{"formula": "Mn5RuSc4Sn2", "sg": "C2/m, no. 12", "xc": "PBEsol", "heat of formation [eV/atom]": -0.08}
{"formula": "AlCuRh2", "sg": "P4/mmm, no. 123", "xc": "LDA", "heat of formation [eV/atom]": -0.51}
{"formula": "BeMgSe2Te4Zn4", "sg": "Cm, no. 8", "xc": "r2SCAN", "heat of formation [eV/atom]": -0.71}
{"formula": "AuI2Li4N", "sg": "Immm, no. 71", "xc": "r2SCAN+D3(BJ)", "remark": "doubtful: it includes the strain energy of another functional's geometry", "heat of formation [eV/atom]": -0.90}
{"formula": "HfTi3N4", "sg": "I4/mmm", "xc": "MACE-MPA-0 (machine-learned potential)", "heat of formation [eV/atom]": -1.77}
{"formula": "Ga2N3Sc", "sg": "Imm2, no. 44", "xc": "MS2", "remark": "doubtful: it includes the strain energy of another functional's geometry", "heat of formation [eV/atom]": -0.87}
{"formula": "MnS4V2", "sg": "P-1, no. 2", "xc": "HSE06", "remark": "not the ground state; doubtful: it includes the strain energy of another functional's geometry", "heat of formation [eV/atom]": -1.09}
{"formula": "AsGa5P4", "sg": "I-4m2, no. 119", "xc": "LDA", "remark": "doubtful: it includes the strain energy of another functional's geometry", "heat of formation [eV/atom]": -0.38}
{"formula": "Mg4ScAg", "sg": "P4/mmm", "xc": "PET-MAD-S 1.6 (machine-learned potential)", "heat of formation [eV/atom]": -0.10}
{"formula": "Al2Cu4TiZn", "sg": "P4/mmm, no. 123", "xc": "SG4", "heat of formation [eV/atom]": -0.22}
{"formula": "O6SSrW", "sg": "P3, no. 143", "xc": "rMS-RPBEl", "heat of formation [eV/atom]": -1.89}
{"formula": "O3SiZn", "sg": "P-1, no. 2", "xc": "MACE-MPA-0 (machine-learned potential)", "heat of formation [eV/atom]": -2.27, "expt.": "O3SiZn (phase not stated): formation enthalpy = -294.6 kcal/mol (298 K)"}
{"formula": "BaCu2O3SeTi", "sg": "P1, no. 1", "xc": "PBEsol", "heat of formation [eV/atom]": -1.77}
{"formula": "AlSc2", "sg": "I4/mmm, no. 139", "xc": "PET-OMAD-S (machine-learned potential)", "heat of formation [eV/atom]": -0.29}
{"formula": "CsI3", "sg": "R-3m, no. 166", "xc": "MACE-MPA-0 (machine-learned potential)", "heat of formation [eV/atom]": -0.99, "expt.": "CsI3 (orthorhombic, Pnma): formation enthalpy = -361 kJ/mol, or -0.935 eV/atom"}
{"formula": "AlGaNa2S3Te", "sg": "P1, no. 1", "xc": "LDA", "heat of formation [eV/atom]": -1.06}
{"formula": "TlIn3Br4", "sg": "Cmmm", "xc": "PBEsol", "heat of formation [eV/atom]": -0.73}
{"formula": "N3Ru2Zr", "sg": "P4/mmm, no. 123", "xc": "PET-OMat-S (machine-learned potential)", "heat of formation [eV/atom]": -0.15}
{"formula": "TaRhPt", "sg": "P63/mmc", "xc": "PET-MAD-S 1.6 (machine-learned potential)", "heat of formation [eV/atom]": -0.64}
{"formula": "Zn6TeS4Se", "sg": "Cm", "xc": "AM05", "remark": "doubtful: it includes the strain energy of another functional's geometry", "heat of formation [eV/atom]": -0.67}
{"formula": "BaEuGe4Ir2Ru2", "sg": "C222, no. 21", "xc": "HSE06", "heat of formation [eV/atom]": -0.69}
{"formula": "double perovskite Ba2NbO6Sc", "sg": "Fm-3m, no. 225", "xc": "SCAN+rVV10", "heat of formation [eV/atom]": -3.56}
{"formula": "P2Ta", "sg": "P6/mmm, no. 191", "xc": "RPA@r2SCAN", "remark": "doubtful: it includes the strain energy of another functional's geometry", "heat of formation [eV/atom]": 0.29}
{"formula": "FO4Sc2Tl", "sg": "C2/m, no. 12", "xc": "SevenNet-0 (machine-learned potential)", "heat of formation [eV/atom]": -2.56}
{"formula": "BaSrZn", "sg": "P4/mmm, no. 123", "xc": "r2SCAN+SOC", "heat of formation [eV/atom]": -0.13}
{"formula": "Rh3Ag", "sg": "Cmmm", "xc": "rev-vdW-DF2", "remark": "doubtful: it includes the strain energy of another functional's geometry", "heat of formation [eV/atom]": 0.26}
{"formula": "CsEuS2", "sg": "P63/mmc", "xc": "r2SCAN", "heat of formation [eV/atom]": -1.86}
{"formula": "CsI6In2Rb", "sg": "Cm, no. 8", "xc": "PET-OMAD-S+D3(BJ) (machine-learned potential)", "heat of formation [eV/atom]": -1.18}
{"formula": "AlAs3In3Sb", "sg": "R3m, no. 160", "xc": "GAM", "heat of formation [eV/atom]": 0.00}
{"formula": "Br2ClF4IK4", "sg": "Amm2, no. 38", "xc": "HSE06", "remark": "doubtful: it includes the strain energy of another functional's geometry", "heat of formation [eV/atom]": -1.88}
{"formula": "Na2In2Se3Te", "sg": "C2", "xc": "PBEsol", "heat of formation [eV/atom]": -0.71}
{"formula": "B2FeRuSr", "sg": "I-4m2, no. 119", "xc": "r2SCAN", "heat of formation [eV/atom]": -0.28}